Calculated properties

With r2SCAN meta-GGA, we obtain for an additional zirconium atom in the amorphous TaN matrix (seeded in the largest open-volume sites and relaxed, site-averaged) (remark: this method missed its lab check; a learned potential made the glass; an estimate, as the glass settled further at some sites; single hops understate the barrier to diffusion) an E_sol at the saddle point of the easiest hop, referenced to bulk Zr of 1.56 eV.
With PBEsol on r2SCAN geometries, we obtain for an extra Hf atom in amorphous W36Si14N50 (relaxed from the largest voids, mean over sites) (remark: the same calculation in r2SCAN missed its lab check; a learned potential made the glass; an estimate, as the glass settled further at some sites; single hops understate the barrier to diffusion) an E_sol at the saddle point of the easiest hop, referenced to bulk Hf of -0.13 eV.
Calculations on an additional rhenium atom in the amorphous TaN matrix (seeded in the largest open-volume sites and relaxed, site-averaged) with RPBE on r2SCAN geometries (remark: the same calculation in r2SCAN missed its lab check; a learned potential made the glass; the glass settled further at some sites; an estimate, as the glass settled further at some sites; single hops understate the barrier to diffusion) yield an E_sol at the saddle point of the easiest hop, referenced to bulk Re of 3.43 eV.
Calculations on an additional tin atom in the amorphous Ir45Ta55 matrix (seeded in the largest open-volume sites and relaxed, site-averaged) with RPBE on r2SCAN geometries (remark: not checked against measurements; a learned potential made the glass; other atoms move most in some hops) yield an E_sol at the saddle point of the easiest hop, referenced to bulk Sn of 2.40 eV.